Simulation summary

HSE06 on r2SCAN geometries gives β-Ga2O3 (C2/m) with Ta on 4.17% of the Ga sites (1.6×10²¹ cm⁻³) (periodic array of neutral dopants, site beside 6 O, at the undoped r2SCAN lattice, site symmetry m, no spin-orbit coupling) (remark: this method missed its lab check) an EF − EV of 5.495 eV, a shift of the absorption edge to higher energy of 1.370 eV, an electron optical effective mass of 0.464 m_e and a bare plasma frequency ωp of 2.17 eV.
LAK on r2SCAN geometries gives ZnTe (F-43m) with Al on 1.56% of the Zn sites (2.8×10²⁰ cm⁻³) (periodic array of neutral dopants, at the undoped r2SCAN+rVV10 lattice, no spin-orbit coupling) (remark: the same calculation in HSE06 missed its lab check; the sampled k-points may miss some valleys) an EF − EV of 2.511 eV, a shift of the absorption edge to higher energy of 0.416 eV, an electron optical effective mass of 0.235 m_e and a bare plasma frequency ωp of 1.28 eV.
HSE06 on r2SCAN geometries gives rutile GeO2 (P42/mnm) doped with Sb on 4.17% of the Ge sites (1.5×10²¹ cm⁻³) (periodic neutral impurities, r2SCAN lattice of the undoped host, spin-orbit coupling neglected) (remark: this method missed its lab check; the Fermi level is uncertain) an EF − EV of 4.851 eV and a shift of the absorption edge to higher energy of 1.371 eV.
HSE06 on r2SCAN geometries predicts that MgZnO2 (Pmc21) with 12.5% of the Mg sites occupied by Nb (2.6×10²¹ cm⁻³) (chemically ordered alloy, periodic neutral impurities, r2SCAN lattice of the undoped host, spin-orbit coupling neglected) (remark: this method missed its lab check) has an EF − EV of 5.292 eV, a shift of the absorption edge to higher energy of 1.464 eV, an electron optical effective mass of 0.563 m_e and a bare plasma frequency ωp of 2.55 eV.
TASK on r2SCAN geometries gives ZnSe (F-43m) with Al on 1.56% of the Zn sites (3.4×10²⁰ cm⁻³) (periodic array of neutral dopants, at the undoped r2SCAN lattice, no spin-orbit coupling) (remark: the same calculation in HSE06 missed its lab check) an EF − EV of 3.550 eV, a shift of the absorption edge to higher energy of 0.819 eV, an electron optical effective mass of 0.321 m_e and a bare plasma frequency ωp of 1.21 eV.
r2SCAN meta-GGA predicts that rutile GeO2 (P42/mnm) with Ta on 4.17% of the Ge sites (1.5×10²¹ cm⁻³) (periodic array of neutral dopants, at the undoped r2SCAN lattice, no spin-orbit coupling) (remark: the same calculation in HSE06 missed its lab check; dopant states pin the Fermi level, so the carrier count is an estimate) has an EF − EV of 3.020 eV and a shift of the absorption edge to higher energy of 0.621 eV.